Formula  Symmetry  Theory  B0 [GPa]
tetragonal CdCu2SnTe4  I-42m, #121  DFT (r2SCAN)  49